Calculated properties

According to r2SCAN+rVV10, TiI4/α-Al2O3(0001) (clean surface) (molecularly adsorbed at 0.73 per nm²) (remark: partly dissociated, with a bond stretched by over 18%; at best metastable, as a reacted form is lower in r2SCAN+rVV10) has a d<sub>min</sub>(I_ads-Al_surf) of 2.61 angstrom, a d<sub>min</sub>(Ti_ads-O_surf) of 1.97 angstrom and a largest adsorption-induced change in I-Ti bond length of 0.596 angstrom.